First-principles data

Q: What does Boltzmann equation in r2SCAN+U give for AlMoO$_{4}$ (Cmmm)?
A: The share of the lattice thermal conductivity that is tunnelling between modes at 300 K by the Boltzmann equation in r2SCAN+U is 1.93 % and the mean width of the phonons, as a share of their frequency, at 300 K by the Boltzmann equation in r2SCAN+U is 1.57 %.

Q: What does Boltzmann equation in r2SCAN+U give for GeVO$_{4}$ (I4$_{1}$md)?
A: The share of the lattice thermal conductivity that is tunnelling between modes at 300 K by the Boltzmann equation in r2SCAN+U is 3.48 % and the mean width of the phonons, as a share of their frequency, in r2SCAN+U at 300 K is 1.5 %.

Q: What does Boltzmann equation in r2SCAN+U give for Ca$_{2}$CuO$_{3}$ (Immm)?
A: The share of the lattice thermal conductivity that is tunnelling between modes at 300 K by the Boltzmann equation in r2SCAN+U is 3.74 % and the mean width of the phonons, as a share of their frequency, in r2SCAN+U at 300 K is 2.1 %.

Q: What does Boltzmann equation in r2SCAN+U give for CuHg$_{3}$O$_{4}$ (C2/c)?
A: The share of the lattice thermal conductivity that is tunnelling between modes at 300 K by the Boltzmann equation in r2SCAN+U is 8.00 % and the mean width of the phonons, as a share of their frequency, at 300 K by the Boltzmann equation in r2SCAN+U is 2.50 %.

Task: estimate the Boltzmann equation in r2SCAN+U result for NiMnO2F2 (P2/c).
Answer: share of the lattice thermal conductivity that is tunnelling between modes at 300 K by the Boltzmann equation in r2SCAN+U 1.84 % and mean width of the phonons, as a share of their frequency, at 300 K by the Boltzmann equation in r2SCAN+U 0.83 %

Task: estimate the Boltzmann equation in r2SCAN+U result for ZnNiO$_{2}$ (R-3m).
Answer: share of the lattice thermal conductivity that is tunnelling between modes at 300 K by the Boltzmann equation in r2SCAN+U 3.00 % and mean width of the phonons, as a share of their frequency, at 300 K by the Boltzmann equation in r2SCAN+U 3.50 %

Task: estimate the Boltzmann equation in r2SCAN+U result for Mg2VO3 (P-3m1).
Answer: share of the lattice thermal conductivity that is tunnelling between modes at 300 K by the Boltzmann equation in r2SCAN+U 0.82 % and mean width of the phonons, as a share of their frequency, at 300 K by the Boltzmann equation in r2SCAN+U 0.62 %

Task: estimate the Boltzmann equation in r2SCAN+U result for monoclinic CuO.
Answer: share of the lattice thermal conductivity that is tunnelling between modes at 300 K by the Boltzmann equation in r2SCAN+U 0.39 % and mean width of the phonons, as a share of their frequency, in r2SCAN+U at 300 K 0.9 %